Simulation summary

| Crystal | Symmetry | Functional | Mean interband ε2 from 800 to 2500 nm |
|---|---|---|---|
| Ga₂ZnCoCa | P4/mmm | r2SCAN meta-GGA | 11 |